Calculations on C20H13Cl2N3 [P-1, no. 2] with r²SCAN+rVV10 yield a VB1–VB2 splitting of 0.06 eV.
With r²SCAN+rVV10, we obtain for Rb3OI [P63/mmc, no. 194] a VB1–VB2 splitting of 0.00 eV.
Calculations on SrSn4Te5 [Immm, no. 71] with r²SCAN+rVV10 yield a VB1–VB2 splitting of 0.64 eV.
With r²SCAN+rVV10, we obtain for C11H13ClN2O [P-1, no. 2] a VB1–VB2 splitting of 0.12 eV.
Calculations on LaAg3F12 [R-3c, no. 167] with DFT (r2SCAN) yield a VB1–VB2 splitting of 0.00 eV.
With r²SCAN+rVV10, we obtain for CsYTiS4 [P21/m, no. 11] a VB1–VB2 splitting of 0.16 eV.
With DFT (r2SCAN), we obtain for ErLu2N3 [P-3m1, no. 164] a VB1–VB2 splitting of 0.00 eV.
With r²SCAN+rVV10, we obtain for C2H6Zn [P21/c] a VB1–VB2 splitting of 0.00 eV.